Within HSE, Mg2Co3Ga [P63/mmc, hexagonal] is found to have a calculated band gap of 0.0 eV.